Fe2WO6 (P42/mnm), temperature: 300; r²SCAN+U (remark: without scattering by spins); largest eigenvalue of κ_lat (r2SCAN+U, phonon BTE, T = 300 K): 7.42 W/(m K); average κL at 300 K without isotope scattering (r2SCAN+U, phonon BTE): 7.23 W/(m K); κL along a at 300 K (BTE, r2SCAN+U): 7.42 W/(m K); lattice thermal conductivity along the b axis at 300 K (BTE, r2SCAN+U): 7.42 W/(m K); κL along c at 300 K (r2SCAN+U, phonon BTE): 6.74 W/(m K)
Cd2Sn2Sb3As (C2); r²SCAN+rVV10 (remark: without scattering by electrons); κL along a at 300 K (BTE, r2SCAN): 4.50 W/(m K); b-axis lattice thermal conductivity at 300 K from the Boltzmann transport equation with r2SCAN: 4.59 W/(m K); c-axis κ_lat at 300 K from first-principles Boltzmann transport (r²SCAN): 4.28 W/(m K); isotopically pure average lattice thermal conductivity at 300 K (r2SCAN, BTE): 4.46 W/(m K); lattice contribution to the thermal conductivity at 300 K, maximized over direction (Boltzmann equation, r2SCAN functional): 4.59 W/(m K)
Cu₂HgGeTe₂Se₂ (C2); r2SCAN; e-ph coupling parameter for 0.05 doped holes per atom using the r²SCAN functional: 0.18; logarithmic average phonon frequency ω_log at 0.05 holes per atom in r2SCAN: 8.6 meV; anisotropic Tc at a doping of 0.05 holes per atom (r2SCAN): 0.0 K; r2SCAN superconducting transition temperature at a doping of 0.05 holes per atom: 0.0 K
FeCo(0001) slab (R3̄m); r2SCAN; surface energy σ: 2.45 J/m2
CaBr4 (P-1); r2SCAN; E_form: -1.37 eV atom⁻¹
Cu₂TcBr₆ (R3̄); r2SCAN; mass per unit volume: 4.87 g cm⁻³; energy relative to competing phases: 2 meV per atom; cohesive energy Ec: 2.95 eV atom⁻¹
RbGe₃As₃ (Pnma); HSE06; calculated band gap Eg: 1.48 eV
Hf₃GeO₈ (P4̄3m); r2SCAN; κL along a at 300 K (BTE, r2SCAN): 6.83 W/(m K); b-axis lattice thermal conductivity at 300 K from the Boltzmann transport equation with r2SCAN: 6.83 W/(m K); c-axis κ_lat at 300 K from first-principles Boltzmann transport (r²SCAN): 6.83 W/(m K); phonon mean free path at 50% cumulative lattice thermal conductivity at 300 K (BTE, r2SCAN): 38.3 nm; isotopically pure average lattice thermal conductivity at 300 K (r2SCAN, BTE): 6.85 W/(m K); four-phonon (4ph) share of scattering among the phonons responsible for heat transport at 300 K from the Peierls–Boltzmann equation in r2SCAN: 5.1 %
Ca₂In₂Se₅ (P3̄m1); r²SCAN+rVV10; bulk modulus: 36 GPa
Al₁₁Se₁₆ (P4̄m2); r2SCAN; volume per atom: 21.7 Å3/atom
Er4CdS7 (Cm), (001) surface; r²SCAN+rVV10 (remark: may be polar); surface energy σ: 0.85 J/m2
Y₄O₄S₃ (Amm2); r2SCAN; lattice contribution to the thermal conductivity at 300 K, maximized over direction (Boltzmann equation, r2SCAN functional): 9.61 W/(m K)
ScFe2Si2 (Pbcm), j: 0.4, double counting: fixed, bands: r2scan, kelvin: 600; r²SCAN+DMFT at 600 K with J = 0.4 eV and a fixed double counting; relative resistivity variation (assumed scattering rate 1/τ → 0.1/τ): 31 %; paramagnetic DMFT electronic thermal conductivity at 600 K: 2.4 W/(m K)
Ba₂(CN₂)F₂ (P3̄m1); r2SCAN; volume per atom: 20.1 Å3/atom
Sc₃Ni₂Al₄ (P6̄); r2SCAN; mass per unit volume: 4.01 g cm⁻³; energy relative to competing phases: 12 meV per atom; cohesive energy Ec: 4.60 eV atom⁻¹; electronic DOS g(EF): 0.30 per eV per atom
Th5AsS4 (Immm); r2SCAN; shear modulus: 42 GPa; modulus of elasticity: 112 GPa
SmMg₂Ga₄(001) slab (Immm); r2SCAN; surface energy σ: 0.81 J/m2
Zn₃Ni₄Sb₂O₁₂(100) slab (C2/c); r²SCAN+U; surface energy σ: 1.40 J/m2
MnFeSi2 (P21), (11-1) surface; r2SCAN; surface energy σ: 2.02 J/m2
ZnMnFe₄O₈ (F4̄3m); time-dependent r²SCAN; main EELS peak energy (TDDFT): 23.6 eV
CaGa₄ (I4/mmm); r2SCAN; E_form: -0.42 eV atom⁻¹
ordered Mg₀.₅Cd₀.₅SiP₂ (I4̄); r2SCAN; mass per unit volume: 3.13 g cm⁻³; energy relative to competing phases: -2 meV per atom; cohesive energy Ec: 3.62 eV atom⁻¹
ordered Hf₀.₅Zr₀.₅Pt₃ (P4/mmm); r2SCAN; volume per atom: 16.2 Å3/atom
HfZr₂N(131) slab (C222₁); r2SCAN; surface energy σ: 2.00 J/m2
Cu₃AlS₄ (I4̄2m); r2SCAN; E_form: -0.63 eV atom⁻¹
LuInO₃ (P6₃cm); r²SCAN, averaged at 300 K, over all directions; ⟨mh*⟩: 2.77 m₀
Cu6CoO8Cl (Fm-3m); r²SCAN+U; volume per atom: 11.3 Å3/atom
ThRu₂Si₂ (I4/mmm); r²SCAN, from the optical spectrum; ωp,intra: 4.51 eV
KBa₂Nb₃O₉(101̄0) slab (P3̄m1); r2SCAN; work function: 2.62 eV
Ag₃In₂ (P3̄m1); r2SCAN; net magnetization: 0.00 μB per atom
AsTe (Fm3̄m); r²SCAN+rVV10, from the Fermi surface; mean free-carrier plasma frequency ωpl: 11.47 eV
ullmannite-type BiIrSe; r²SCAN+rVV10; shear modulus: 78 GPa; modulus of elasticity: 197 GPa